With rev-vdW-DF2, we obtain for a neutral Sb vacancy (site 2 of 2) in Sb4As3Br3 (P-1) (40-atom cell, from the pure elements) (remark: doubtful: it includes the strain energy of another functional's geometry) an energy of formation of 0.64 eV.